Simulation summary

Within r2SCAN+rVV10, the reaction AlMe2* → AlMe* + Me* (further dissociation; following AlMe3 → AlMe2* + Me*; the grafted Al is bonded to three O of the surface) on clean α-Al2O3(0001) surface (cell cross-section 1.37 nm² parallel to the surface) is found to have a zero-point energy correction to the activation energy of -0.01 eV. the reaction Co(Me-amd)2(g) + 21/10 (CH3)3CNH2(g) → Co(s) + 21/10 CH3C(CH2)NH2(g) + 14/5 CHCNH2(g) + 3/5 N2(g) + 9/2 CH4(g) (Me-amd: N,N'-dimethylacetamidinate) was studied in ωB97M(2) with measured sublimation enthalpies (remark: the same calculation in ωB97M-V missed its lab check), where its enthalpy of reaction at 298 K equals 5.42 eV. The complex formed by the H interstitial and a substitutional C impurity at the O site in cubic indium oxide (charge 0, spin 1/2, about C1 symmetry, nucleus: In with 5 O at 2.15 to 2.26 Å, 1 C at 2.16 Å and 1 H at 2.41 Å, 2.16 Å from the atom with the most spin) was studied in PBEsol on HSE06 geometries (remark: this charge is never the stable one), where its e²Qq/h of ¹¹⁵In equals -283 MHz and its ∫(ρ↑ − ρ↓) dV over the atom's Voronoi cell equals 0.012 electrons. the product-side complex on the gas-phase ligand-exchange pathway from RhCl3 + BBr3 to RhBrCl2 + BBr2Cl (spin singlet) was studied in ωB97X-D3(BJ), where its Rh-Cl internuclear distance for the bond broken in going from reactants to products equals 4.40 Å, its rhodium-chlorine bond order from Mayer analysis for the bond that the reaction breaks equals 0.00, its B-Br internuclear distance for the bond broken in going from reactants to products equals 2.11 Å, its boron-bromine bond order from Mayer analysis for the bond that the reaction breaks equals 0.78, its separation of the rhodium and bromine atoms between which the reaction forms a bond equals 2.36 Å and its MBO of the Rh–Br bond that forms in the reaction equals 0.87.